First-principles data

formula & symmetry & system & theory & result \\
\hline
Ir$_2$MnTa & P4/mmm & neutral Ir vacancy defect, Ir-rich chemical potentials & DFT-r2SCAN & formation enthalpy 2.7 eV \\
CdHgSTe & R3m & Cl in an interstitial position & the study of a defect (r2SCAN+rVV10, against HSE06's band edges) & E$_f$(defect) at E$_F$ = (E$_V$ + E$_C$)/2 for the most favorable chemical potentials 1.31 eV; midgap interstitial formation energy E$_{form}$ relative to the elemental phase -0.13 eV \\